r2SCAN run on Mo diffusion along the bcc W Σ3[1-10](111) STGB (remark: this method missed its lab check) finished: energy change on segregation from the lowest-energy site in bulk W (negative if energetically favourable) = -0.13 eV